According to LAK, a two-dimensional crystal of ZrSnS$_4$ (zirconium tin sulfide) [P2/m] (5-layer) has an EA of 6.26 eV.